Computed values

Formula; Symmetry; Case; Method; Calculated maximum gap around the Fermi energy [eV]; Calculated HOMO-LUMO gap [eV]
TeSe2; No. 5; neutral point defect Te_Se, 24-atom cell; r2SCANh; 1.177; 1.177